First-principles data

Compound & Case & Method & Remark & Result \\
\hline
an O vacancy with added H near the interface of SiO2 on the polar faces of 4H-SiC & 5.0 Å into the amorphous SiO2 from interface 1, the Si face, (0001), of 4H-SiC against SiO2 & r2SCAN & one site in one model; not checked against measurements & energy gain on capture of a free H atom (positive if bound) without change of the charge state +1 4.22 eV; energy gain on capture of a free H atom (positive if bound) without change of the charge state 0 2.00 eV; energy released on capture of an isolated hydrogen atom from vacuum (E$_{F}$ − E$_{V}$ = 0 in 4H-SiC) 3.28 eV; energy cost of removing the bound H as a free atom with E$_{F}$ at mid-gap of 4H-SiC 2.00 eV; BE w.r.t. free H atom (positive = bound, E$_{F}$ at 4H-SiC CB edge) 2.00 eV \\
an O vacancy with added H near the interface of HfO2 on GaN(0001) & 0.8 Å into the amorphous HfO2 from interface 1, the Ga face, (0001), of GaN against HfO2 & r2SCAN & one site in one model; includes a wider rearrangement of the stack; a lower structure may be missing; not checked against measurements & H removal energy referenced to the free atom at E$_{F}$ = (E$_{c}$ + E$_{v}$)/2 of GaN (positive if bound) 3.42 eV \\
As on Ga's site with added H near the interface of Al2O3 on cation-terminated In0.5Ga0.5As(001) & 3.1 Å into the In0.5Ga0.5As from interface 1, the upper cation-terminated (001) face of In0.5Ga0.5As against Al2O3 & r2SCAN & one site in one model; the passivant doesn't stay bonded at the defect; not checked against measurements & energy gain on capture of a free H atom (positive if bound) without change of the charge state +1 2.10 eV; H binding energy E$_{b}$ (free-atom reference, E$_{F}$ at the In$_{0.5}$Ga$_{0.5}$As VBM, positive = bound) 2.10 eV; H removal energy referenced to the free atom at E$_{F}$ = (E$_{c}$ + E$_{v}$)/2 of In$_{0.5}$Ga$_{0.5}$As (positive if bound) 2.10 eV; energy cost of removing the bound H as a free atom with E$_{F}$ at the conduction band edge of In$_{0.5}$Ga$_{0.5}$As 2.10 eV \\
Si on Ga's site with added H near the interface of Si3N4 on the polar faces of GaN & 5.9 Å into the GaN from interface 1, the Ga face, (0001), of GaN against Si3N4 & HSE06 & one site in one model; the passivant doesn't stay bonded at the defect; not checked against measurements & energy gain on capture of a free H atom (positive if bound) without change of the charge state +1 -0.02 eV; H binding energy E$_{b}$ (free-atom reference, E$_{F}$ at the GaN VBM, positive = bound) 2.79 eV; H removal energy referenced to the free atom at E$_{F}$ = (E$_{c}$ + E$_{v}$)/2 of GaN (positive if bound) 1.18 eV \\
Si vacancy with added H near the interface of HfO$_{2}$ on Si(001) & 3.1 Å into the Si from interface 1, the upper (001) face of Si against HfO2 & r2SCAN & one site in one model; not checked against measurements & energy gain on capture of a free H atom (positive if bound) without change of the charge state -1 3.14 eV; energy gain on capture of a free H atom (positive if bound) without change of the charge state -2 2.78 eV \\